monoclinic Tl₂Nb₄O₁₁ (space group C2/c) by HSE06 -> calculated least direct gap 2.68 eV, calculated band gap with spin-orbit coupling 2.44 eV
monoclinic Al₅As₃S₃ (space group P2₁) by HSE06 -> calculated least direct gap 3.11 eV
orthorhombic ZnBeF₄ (space group Pnma) by HSE06 -> calculated least direct gap 7.83 eV
triclinic Rb₁₆W₇O₂₉ (space group P1) by HSE06 -> calculated least direct gap 2.66 eV
PtMo2O8 (space group P213) by HSE06 -> calculated least direct gap 3.40 eV, density 4.89 g/cm³, energy above competing phases 44 meV/atom
monoclinic K₄PdPtAs₄ (space group C2/m) by HSE06 -> calculated least direct gap 1.24 eV, calculated band gap with spin-orbit coupling 1.19 eV
CaB5O7F3 (space group Cmc21) by HSE06 -> calculated least direct gap 8.78 eV
CuCrO4 (space group P21/c) by HSE06 -> calculated least direct gap 3.06 eV
y-Y₂Si₂O₇ by HSE06 -> calculated least direct gap 7.21 eV
hexagonal Ba₂AlTaO₆ (space group P6₃/mmc) by HSE06 -> calculated least direct gap 3.69 eV, calculated band gap with spin-orbit coupling 3.61 eV
rhombohedral Al₃O₃(PO₄) (space group R3m) by r2SCAN -> calculated least direct gap 6.37 eV
tetragonal Ga₂GeS (space group I4̄2d) by HSE06 -> calculated least direct gap 1.57 eV, calculated band gap with spin-orbit coupling 1.54 eV
monoclinic PbVO₄ (space group C2/c) by r2SCAN+U -> calculated least direct gap 2.35 eV
orthorhombic Cu₂SO₄ (space group Fddd) by HSE06 -> calculated least direct gap 3.13 eV
trigonal Sr₂TeBr₂ (space group P3̄m1) by HSE06 -> calculated least direct gap 4.08 eV
tetragonal AgInGeS₄ (space group I4̄) by HSE06 -> calculated least direct gap 2.17 eV
NaBiTiO4 (space group P2/c) by HSE06 -> calculated least direct gap 3.61 eV
monoclinic CaLaNiTaO₆ (space group P2₁) by r2SCAN+U -> calculated least direct gap 4.18 eV
V3O4 (space group I41md) by r2SCAN+U -> calculated least direct gap 0.61 eV
Zn(NH2)F (space group P212121) by HSE06 -> calculated least direct gap 4.98 eV, density 2.86 g/cm³, energy above competing phases -45 meV/atom
orthorhombic BiInSn₂O₈ (space group Immm) by HSE06 -> calculated least direct gap 1.30 eV
Ba5V5O14 (space group P-3m1) by r2SCAN+U -> calculated least direct gap 0.41 eV
tetragonal MgZr₄Pt₄Au₂Pb₄Sn (space group I4̄) by HSE06 -> calculated least direct gap 0.55 eV
tetragonal KBa₂HfTaO₇ (space group P4/mmm) by HSE06 -> calculated least direct gap 2.33 eV